r²SCAN gives a neutral vacant H site (Va_H) in LaOH in No. 166 (calculated in a cell of 24 atoms) a M_tot per cell of 1 μ_B and a largest local magnetic moment (spin contribution) of 0.051 μ_B.

PBEsol+D3 predicts that the (100) face of CdIn2GeAs4 in No. 121 (d_slab = 9.0 Å) has an E_vac − E_VBM of 4.82 eV.

MACE-MPA-0 (machine-learned potential) predicts that Cu8GaSiGe in No. 44 has a shear modulus (VRH average) of 31.02 GPa, a Hill Young's modulus E_H of 85.44 GPa, a highest Gamma-point phonon wavenumber of the calculated cell of 316.1 cm^-1, a Voigt-Reuss-Hill Poisson ratio ν_VRH of 0.377, a polycrystalline P-wave velocity of 4.485 km/s and a polycrystalline transverse sound velocity of 1.992 km/s.

PET-MAD-S 1.6 (machine-learned potential) gives sodium substituting for scandium in B1 scandium monoselenide (1 out of 16) a substitution energy E_sub of 0.13 eV.

PBEsol+SOC predicts that URhGa in No. 189 has a density of states within about 0.4 eV of the Fermi energy of 1.690 states/eV per atom, a largest local magnetic moment (spin contribution) of 1.324 μ_B and a largest single-atom μ_orb (magnitude) of 1.298 μ_B.

r²SCAN gives YFe2GeP in No. 107 a density of states within about 0.2 eV of the Fermi energy of 0.520 states/eV per atom, a shear modulus (VRH average) of 100.7 GPa, a Hill Young's modulus E_H of 246.8 GPa, a second-order elastic constant C11 of 301.0 GPa, a second-order elastic constant C12 of 96.81 GPa and a second-order elastic constant C13 of 90.15 GPa.

HSE06 gives a Se substitutional on O (Se_O) (next to 2 Si) in K2NiF4-type Ca2SiO4 (1 out of 20) a lattice parameter a of 3.743 angstrom, a length of lattice vector c of 11.47 angstrom, a mean dopant-site bond length (CN = 2) of 2.319 angstrom and a relative variation of the volume per atom of 8.677 %.

r²SCAN gives a neutral H interstitial in Ag2CuSnTe4 in I-42m (32-atom cell) a max. displacement of host atoms of 0.632 angstrom.

r²SCAN predicts that the (100) face of ordered Mg0.2Hg0.8S0.2Te0.8 in No. 119 (d_slab = 4.5 Å) has an electron affinity (EA) of 4.34 eV.

r²SCAN predicts that a neutral vacant Si site (Va_Si) (next to 8 Mo and 2 Si) in TaMo4Si3 in No. 15 (calculated in a cell of 32 atoms) has a density of states within about 0.4 eV of the Fermi energy of 0.593 states/eV per atom.

r²SCAN+rVV10 gives the (111) face of VCr in No. 227 (d_slab = 10.0 Å) a density of states within about 0.2 eV of the Fermi energy of 1.092 states/eV per atom.

r²SCAN+SOC gives AgInSn in No. 160 (remark: doubtful: it includes the strain energy of another functional's geometry) an E_f of 0.13 eV per atom.

PET-OMat-S+D3(BJ) (machine-learned potential) predicts that C substituting for N (site 1 of 3) in In2NP in P3m1 (1 in 9) has a substitution energy E_sub of 2.39 eV.

PBEsol+D3(BJ) gives the (001) face of BaCaSn in No. 62 (d_slab = 9.6 Å) an E_vac − E_VBM of 1.49 eV.

HSE06 predicts that a neutral Hf vacancy (site 2 of 2) in Hf2CSn in R3m (28-atom cell, from the pure elements) (remark: doubtful: it includes the strain energy of another functional's geometry) has a formation energy E_f of 4.25 eV.

HSE06 predicts that ordered Zr2.5Ti2.5Ge3 in No. 38 has a density of states within about 0.4 eV of the Fermi energy of 0.402 states/eV per atom.

AM05 gives the (010) face of ordered Mg0.5Hg0.5S in No. 33 (d_slab = 4.1 Å) an E_vac − E_VBM of 6.13 eV.

LDA gives ScHf4Zn5 in No. 123 a density of states within about 0.4 eV of the Fermi energy of 0.605 states/eV per atom.

r²SCAN gives Ba4Mg3Ag in No. 123 a density of states within about 0.4 eV of the Fermi energy of 0.917 states/eV per atom.

SCAN+rVV10 gives NbCuTe2 in No. 11 a density of states within about 0.2 eV of the Fermi energy of 0.311 states/eV per atom.

rev-vdW-DF2 predicts that a neutral Mo-on-W antisite in NbW2Mo5 in I4/mmm (32-atom cell, from the pure elements) (remark: doubtful: it includes the strain energy of another functional's geometry) has a formation energy E_f of 0.01 eV.

PET-MAD-S 1.6 (machine-learned potential) predicts that a Sc substitutional on Ta (Sc_Ta) (site 1 of 3) in ordered Ta0.75Nb1.25C in No. 156 (1 out of 12) has a substitution energy E_sub of 0.29 eV.

N12 gives the (110) surface of WMo2Co2 in I4mm (10.9 Å film) (remark: doubtful) a workfunction of 4.54 eV.

r²SCAN gives KNa2YBr5Cl in No. 1 an E_f of -2.14 eV per atom.

PBEsol predicts that a neutral vacant As site (Va_As) in ordered Ga0.75Al0.25P0.5As0.5 in No. 42 (32-atom supercell, elemental reference states) has a formation energy E_f of 3.23 eV.

PBEsol predicts that the (101) surface of Co2NiAl3 in P4/mmm (10.7 Å film) has a workfunction of 4.19 eV.

PBEsol predicts that a neutral H vacancy (site 2 of 2) in Li3RhH4 in Cmcm (48-atom cell) has a M_tot per cell of 1 μ_B.

optB86b-vdW gives the (001) face of MnAu2Sn6 in No. 71 (d_slab = 7.1 Å) a workfunction of 4.69 eV.

r²SCAN predicts that a neutral vacant Pd site (Va_Pd) in PdCuAl2 in No. 123 (32-atom supercell, elemental reference states) has a formation energy E_f of 1.83 eV.

r²SCAN gives ScAl2P3 in No. 187 a density of states within about 0.4 eV of the Fermi energy of 0.161 states/eV per atom.

r²SCAN predicts that a neutral Fe vacancy (site 3 of 6) in Fe6CoPtNi4 in Cm (36-atom cell) has a mean radial displacement of the defect's first coordination shell (positive outward) of -0.049 angstrom and a max. displacement of host atoms of 0.099 angstrom.

HSEsol gives the (10-10) surface of Mg2Ni3As in P63/mmc (12.9 Å film) a density of states within about 0.2 eV of the Fermi energy of 0.407 states/eV per atom.